Computed values

PET-OMat-S (machine-learned potential) gives BaCaCdP$_{2}$ in Cmc2$_{1}$, No. 36 a lowest zone-centre optic mode frequency (negative when imaginary) of 60.41 cm⁻¹.
MACE-MPA-0 (machine-learned potential) gives Bi$_{12}$ZrO$_{20}$ sillenite a lowest zone-centre optic mode frequency (negative when imaginary) of 10.13 cm⁻¹.
DFT (PBEsol) gives Al$_{8}$Te$_{3}$Se in Amm2, No. 38 a lowest zone-centre optic mode frequency (negative when imaginary) of -144.9 cm⁻¹.
EAM (force field) predicts that Ti5W in P6/mmm has a lowest zone-centre optic mode frequency (negative when imaginary) of -77.41 cm⁻¹.
DFT (PBEsol) predicts that MnPtGe in P6$_{3}$/mmc, No. 194 has a lowest zone-centre optic mode frequency (negative when imaginary) of 57.80 cm⁻¹.
hybrid DFT (HSE06) predicts that CaRuC in P4/nmm, No. 129 has a lowest zone-centre optic mode frequency (negative when imaginary) of 88.76 cm⁻¹.
PET-MAD-S 1.6 (machine-learned potential) predicts that Sc$_{2}$NaAgTe$_{4}$ in Ima2, No. 46 has a lowest zone-centre optic mode frequency (negative when imaginary) of 30.28 cm⁻¹.
DFT (PBEsol) predicts that Tl$_{2}$MnF$_{6}$ in P$\bar{3}$m1, No. 164 has a lowest zone-centre optic mode frequency (negative when imaginary) of 34.93 cm⁻¹.
MACE-MPA-0 (machine-learned potential) predicts that Ti$_{4}$MoCo in Cmmm, No. 65 has a lowest zone-centre optic mode frequency (negative when imaginary) of 125.6 cm⁻¹.
PET-OMat-S (machine-learned potential) gives Ti$_{4}$GaSiC$_{2}$ in P$\bar{6}$m2, No. 187 a lowest zone-centre optic mode frequency (negative when imaginary) of 99.68 cm⁻¹.
MACE-MPA-0 (machine-learned potential) predicts that LaTaN$_{2}$O in P2$_{1}$/c, No. 14 has a lowest zone-centre optic mode frequency (negative when imaginary) of 32.20 cm⁻¹.
GFN1-xTB (tight binding) gives GaAl3BP5 in R3m a lowest zone-centre optic mode frequency (negative when imaginary) of 60.09 cm⁻¹.